First-principles data

BrMnS2Sb (C2/m), recoil-free γ-ray resonance absorption by antimony-121 by r²SCAN+rVV10 -> Sb Mössbauer isomer shift with respect to InSb -6.45 mm/s, Mössbauer quadrupole coupling of antimony 9.02 mm/s, electric field gradient Vzz at Sb -20.6 ×10²¹ V/m², Sb-site field-gradient asymmetry parameter 0.12
Eu2O7SbTi (Ima2), recoil-free γ-ray resonance absorption by antimony-121 by r2SCAN -> Sb Mössbauer isomer shift with respect to InSb 8.06 mm/s, Mössbauer quadrupole coupling of antimony -3.19 mm/s, electric field gradient Vzz at Sb 7.27 ×10²¹ V/m², Sb-site field-gradient asymmetry parameter 0.20
FeSbTe (Pmn21), recoil-free γ-ray resonance absorption by antimony-121 by r2SCAN -> Sb Mössbauer isomer shift with respect to InSb -0.56 mm/s, Mössbauer quadrupole coupling of antimony -12.25 mm/s, electric field gradient Vzz at Sb 27.9 ×10²¹ V/m², Sb-site field-gradient asymmetry parameter 0.71
Ba3Sb2 (P-3m1), recoil-free γ-ray resonance absorption by antimony-121 by r²SCAN+rVV10 -> Sb Mössbauer isomer shift with respect to InSb 1.11 mm/s, Mössbauer quadrupole coupling of antimony 0.24 mm/s, electric field gradient Vzz at Sb -0.54 ×10²¹ V/m², Sb-site field-gradient asymmetry parameter 0.00
Ca3Pd4Sb2 (C2/m), 121Sb Mössbauer spectrum by r2SCAN -> Sb Mössbauer isomer shift with respect to InSb 1.76 mm/s, Mössbauer quadrupole coupling of antimony 3.27 mm/s, electric field gradient Vzz at Sb -7.45 ×10²¹ V/m², Sb-site field-gradient asymmetry parameter 0.21
Sb4Sn3 (P-43m), recoil-free γ-ray resonance absorption by antimony-121 by r²SCAN+rVV10 -> Sb Mössbauer isomer shift with respect to InSb -2.16 mm/s, Mössbauer quadrupole coupling of antimony 3.33 mm/s, electric field gradient Vzz at Sb -7.61 ×10²¹ V/m², Sb-site field-gradient asymmetry parameter 0.00
Pd8Sb2Te (C2/m), 121Sb Mössbauer spectrum by r2SCAN -> Sb Mössbauer isomer shift with respect to InSb 1.83 mm/s, Mössbauer quadrupole coupling of antimony -2.14 mm/s, electric field gradient Vzz at Sb 4.88 ×10²¹ V/m², Sb-site field-gradient asymmetry parameter 0.70
La2Pd2Pt6Sb (Amm2), recoil-free γ-ray resonance absorption by antimony-121 by r2SCAN -> Sb Mössbauer isomer shift with respect to InSb 2.41 mm/s, Mössbauer quadrupole coupling of antimony -1.94 mm/s, electric field gradient Vzz at Sb 4.43 ×10²¹ V/m², Sb-site field-gradient asymmetry parameter 0.38
GaIr2SbTa2 (I-42d), recoil-free γ-ray resonance absorption by antimony-121 by r2SCAN -> Sb Mössbauer isomer shift with respect to InSb 3.16 mm/s, Mössbauer quadrupole coupling of antimony -0.55 mm/s, electric field gradient Vzz at Sb 1.25 ×10²¹ V/m², Sb-site field-gradient asymmetry parameter 0.00
SbTe3Y4 (Pm-3m), recoil-free γ-ray resonance absorption by antimony-121 by r²SCAN+rVV10 -> Sb Mössbauer isomer shift with respect to InSb 1.75 mm/s, Mössbauer quadrupole coupling of antimony 0.00 mm/s
RbSbTe3Zn (Cmcm), recoil-free γ-ray resonance absorption by antimony-121 by r²SCAN+rVV10 -> Sb Mössbauer isomer shift with respect to InSb -6.60 mm/s, Mössbauer quadrupole coupling of antimony -1.39 mm/s, electric field gradient Vzz at Sb 3.18 ×10²¹ V/m², Sb-site field-gradient asymmetry parameter 0.07
Ba2LaO6Sb (R-3), recoil-free γ-ray resonance absorption by antimony-121 by r2SCAN -> Sb Mössbauer isomer shift with respect to InSb 8.02 mm/s, Mössbauer quadrupole coupling of antimony -0.09 mm/s, electric field gradient Vzz at Sb 0.20 ×10²¹ V/m², Sb-site field-gradient asymmetry parameter 0.00
PtSbSi (Pbca), recoil-free γ-ray resonance absorption by antimony-121 by r2SCAN -> Sb Mössbauer isomer shift with respect to InSb -0.22 mm/s, Mössbauer quadrupole coupling of antimony 5.19 mm/s, electric field gradient Vzz at Sb -11.8 ×10²¹ V/m², Sb-site field-gradient asymmetry parameter 0.47
Au7CuGa2Sb2 (I4/mmm), recoil-free γ-ray resonance absorption by antimony-121 by r2SCAN -> Sb Mössbauer isomer shift with respect to InSb -2.46 mm/s, Mössbauer quadrupole coupling of antimony 2.29 mm/s, electric field gradient Vzz at Sb -5.22 ×10²¹ V/m², Sb-site field-gradient asymmetry parameter 0.02
GaSbTe3 (P21/m), 121Sb Mössbauer spectrum by r²SCAN+rVV10 -> Sb Mössbauer isomer shift with respect to InSb -6.10 mm/s, Mössbauer quadrupole coupling of antimony 1.01 mm/s, electric field gradient Vzz at Sb 2.30 ×10²¹ V/m², Sb-site field-gradient asymmetry parameter 1
Mg3Sb2 (R-3c), recoil-free γ-ray resonance absorption by antimony-121 by r²SCAN+rVV10 -> Sb Mössbauer isomer shift with respect to InSb 1.25 mm/s, Mössbauer quadrupole coupling of antimony 0.39 mm/s, electric field gradient Vzz at Sb -0.89 ×10²¹ V/m², Sb-site field-gradient asymmetry parameter 0.00
La4N2SSb2 (C2/m), recoil-free γ-ray resonance absorption by antimony-121 by r²SCAN+rVV10 -> Sb Mössbauer isomer shift with respect to InSb 0.29 mm/s, Mössbauer quadrupole coupling of antimony -20.64 mm/s, electric field gradient Vzz at Sb 47.1 ×10²¹ V/m², Sb-site field-gradient asymmetry parameter 0.06
BaGa4O12Sb2 (I4/m), recoil-free γ-ray resonance absorption by antimony-121 by r2SCAN -> Sb Mössbauer isomer shift with respect to InSb 8.03 mm/s, Mössbauer quadrupole coupling of antimony -2.14 mm/s, electric field gradient Vzz at Sb 4.87 ×10²¹ V/m², Sb-site field-gradient asymmetry parameter 0.12
Ga2GeSb (I-42d), recoil-free γ-ray resonance absorption by antimony-121 by r²SCAN+rVV10 -> Sb Mössbauer isomer shift with respect to InSb 0.02 mm/s, Mössbauer quadrupole coupling of antimony -0.06 mm/s, electric field gradient Vzz at Sb 0.142 ×10²¹ V/m², Sb-site field-gradient asymmetry parameter 0.00
Mg23SbY6 (Fm-3m), recoil-free γ-ray resonance absorption by antimony-121 by r2SCAN -> Sb Mössbauer isomer shift with respect to InSb 1.17 mm/s, Mössbauer quadrupole coupling of antimony 0.00 mm/s
Cu3Li2O8Sb (R-3), recoil-free γ-ray resonance absorption by antimony-121 by r2SCAN -> Sb Mössbauer isomer shift with respect to InSb 7.65 mm/s, Mössbauer quadrupole coupling of antimony 0.78 mm/s, electric field gradient Vzz at Sb -1.77 ×10²¹ V/m², Sb-site field-gradient asymmetry parameter 0.00
Pd4Sb12Sn (Im-3), recoil-free γ-ray resonance absorption by antimony-121 by r²SCAN+rVV10 -> Sb Mössbauer isomer shift with respect to InSb -1.94 mm/s, Mössbauer quadrupole coupling of antimony 3.35 mm/s, electric field gradient Vzz at Sb -7.65 ×10²¹ V/m², Sb-site field-gradient asymmetry parameter 0.97
O4RhSb (Cmmm), recoil-free γ-ray resonance absorption by antimony-121 by r2SCAN -> Sb Mössbauer isomer shift with respect to InSb 7.05 mm/s, Mössbauer quadrupole coupling of antimony 4.92 mm/s, electric field gradient Vzz at Sb -11.2 ×10²¹ V/m², Sb-site field-gradient asymmetry parameter 0.89
As3Ni4SbY2 (P-4m2), recoil-free γ-ray resonance absorption by antimony-121 by r2SCAN -> Sb Mössbauer isomer shift with respect to InSb 0.58 mm/s, Mössbauer quadrupole coupling of antimony 8.19 mm/s, electric field gradient Vzz at Sb -18.7 ×10²¹ V/m², Sb-site field-gradient asymmetry parameter 0.00